Within r²SCAN, cubic TmHf3O3N3 (I213) (remark: 4f levels left out) is found to have a calculated band-gap energy of 3.0 eV.